Calculated properties

At the r²SCAN level, Al-substituting Ag at the [001] symmetric tilt Σ5 (310) grain boundary in CsCl-type RuAl (X_Al substitutional at the GB, distance to GB plane 0.9 Å, one X atom per 0.84 nm²) (remark: not checked against measurements) shows a segregation energy from a substitutional site in bulk RuAl (negative if bound) of -0.68 eV.